| formula | symmetry | case | experiment | method | total magnetic moment per atom [μB per atom] |
|---|---|---|---|---|---|
| orthorhombic Pd-Ni compound PdNi2 | Immm | biaxially strained by -2% in the (010) plane | - | DFT-PBEsol | 0.55 |
| L12 AlFe3 | Pm-3m | - | AlFe3 (Fm-3m): saturation moment per atom 1.3 μB | DFT-PBEsol | 1.68 |